Computed values

When Sn4Hf3GeN8 (space group Pm) is calculated with LDA, the a is 5.339 Å, the cell parameter along the b axis is 5.838 Å, the length of lattice vector c is 7.944 Å, the density is 8.014 g/cm3, the avg. NN distance rNN is 2.015 Å and the β (conventional cell) is 90.53 °. When Zr2Hf5C7 (space group I4/mmm) (-2% equibiaxial strain in (001)) is calculated with PBEsol, the a is 3.205 Å, the length of lattice vector c is 32.62 Å, the density is 11.49 g/cm3, the avg. NN distance rNN is 2.266 Å, the shortest C–neighbor distance in the first coordination shell is 2.266 Å and the distance from carbon to the furthest atom in its first coordination sphere is 2.344 Å. We ran PBE on ordered Hf0.25Ti0.75O2 (space group Cm) (under 10 GPa pressure) and found that its a is 12.40 Å, its cell parameter along the b axis is 3.794 Å, its length of lattice vector c is 8.571 Å, its density is 5.159 g/cm3, its avg. NN distance rNN is 1.842 Å and its shortest Hf–neighbor distance in the first coordination shell is 1.903 Å. When hexagonal Pd2Si is calculated with PBEsol, the a is 6.480 Å, the length of lattice vector c is 3.432 Å, the density is 9.616 g/cm3, the avg. NN distance rNN is 2.459 Å, the shortest Si–neighbor distance in the first coordination shell is 2.411 Å and the distance from silicon to the furthest atom in its first coordination sphere is 2.631 Å. In the lab, it shows a = 6.493 Å (Fe2P type) and a density of 9.46 g/cm³ (hexagonal, large cell). When MnFeCo4Ni2 (space group P3m1) (+2% biaxial strain in the (0001) plane) is calculated with PBEsol, the a is 2.502 Å, the length of lattice vector c is 15.77 Å, the density is 9.005 g/cm3, the avg. NN distance rNN is 2.420 Å, the shortest Mn–neighbor distance in the first coordination shell is 2.374 Å and the distance from manganese to the furthest atom in its first coordination sphere is 2.502 Å. When SrLi4 (space group P63/mmc) (-2.4% uniaxial strain parallel to [0001]) is calculated with PBE, the a is 10.62 Å, the length of lattice vector c is 8.307 Å, the density is 1.415 g/cm3, the avg. NN distance rNN is 3.018 Å, the shortest Sr–neighbor distance in the first coordination shell is 3.687 Å and the distance from strontium to the furthest atom in its first coordination sphere is 4.371 Å. We ran PBE on GaIn2PAs2 (space group Imm2) and found that its a is 4.200 Å, its cell parameter along the b axis is 4.220 Å, its length of lattice vector c is 17.96 Å, its density is 5.010 g/cm3, its avg. NN distance rNN is 2.553 Å and its shortest As–neighbor distance in the first coordination shell is 2.519 Å. We ran PBE on SnZnCu2Se4 (space group I-42m) and found that its a is 5.763 Å, its length of lattice vector c is 11.52 Å, its density is 5.440 g/cm3, its avg. NN distance rNN is 2.464 Å, its shortest Zn–neighbor distance in the first coordination shell is 2.506 Å and its distance from zinc to the furthest atom in its first coordination sphere is 2.506 Å. As measured, SnZnCu2Se4 (I-42m) has a = 5.681, c = 11.34 Å (stannite, 300 K) and a density of 5.67 g/cm³ (stannite, 298 K). We ran PBEsol on Ga2ZnS4 (space group C2) and found that its a is 7.455 Å, its cell parameter along the b axis is 10.38 Å, its length of lattice vector c is 5.272 Å and its density is 3.832 g/cm3. As measured, Ga2ZnS4 (phase not stated) has a density of 3.8 g/cm³ (defect chalcopyrite structure uncertain). We ran PBE on NiAs-type MnSb (space group P63/mmc) (+2% equibiaxial strain in (0001)) and found that its a is 4.175 Å, its length of lattice vector c is 5.539 Å, its density is 7.020 g/cm3, its avg. NN distance rNN is 2.775 Å, its shortest Mn–neighbor distance in the first coordination shell is 2.769 Å and its distance from manganese to the furthest atom in its first coordination sphere is 2.780 Å. Measurements on unstrained MnSb (NiAs type, P63/mmc) find a = 4.12, c = 5.78 Å (composition may deviate from nominal). Measurements on unstrained MnSb (P63/mmc) find a density of 6.9 g/cm³. When an ultrathin sheet of BiSb5Te9 (uniaxial strain εyy = +1%, y in-plane and ⊥ shortest lattice vector) is calculated with PBE, the a is 4.319 Å, the cell parameter along the b axis is 22.77 Å, the avg. NN distance rNN is 3.056 Å, the geometric thickness (center to center of the outermost atoms) is 7.462 Å, the shortest Sb–neighbor distance in the first coordination shell is 3.004 Å and the distance from antimony to the furthest atom in its first coordination sphere is 3.237 Å. We ran PBE on Ni2PdSn (space group Fm-3m) and found that its a is 6.105 Å, its density is 10.00 g/cm3 and its avg. NN distance rNN is 2.643 Å. We ran PBE on ordered Sr0.2Ca0.8Co (space group P21/m) and found that its a is 5.773 Å, its cell parameter along the b axis is 3.948 Å, its length of lattice vector c is 20.42 Å and its β (conventional cell) is 95.10 °. We ran PBE on ordered Sn0.2Ge0.1Si0.7 (space group Cm) (-1% equibiaxial strain in (010)) and found that its a is 20.75 Å, its cell parameter along the b axis is 4.064 Å, its length of lattice vector c is 5.680 Å, its density is 3.651 g/cm3, its avg. NN distance rNN is 2.408 Å and its shortest Si–neighbor distance in the first coordination shell is 2.353 Å. We ran PBEsol on ordered W0.5Mo0.5Ge0.25Si1.75 (space group Pm) and found that its a is 4.544 Å, its cell parameter along the b axis is 4.544 Å, its length of lattice vector c is 7.877 Å, its density is 8.462 g/cm3, its avg. NN distance rNN is 2.592 Å and its β (conventional cell) is 90.04 °. We ran PBE+D3(BJ) on ZnCl2 (space group P42/nmc) and found that its a is 3.675 Å, its length of lattice vector c is 10.66 Å, its density is 3.141 g/cm3 and its avg. NN distance rNN is 2.288 Å. Experimentally, it has a = 3.7, c = 10.67 Å (γ) and a density of 3.09 g/cm³ (β, calculated from lattice parameters).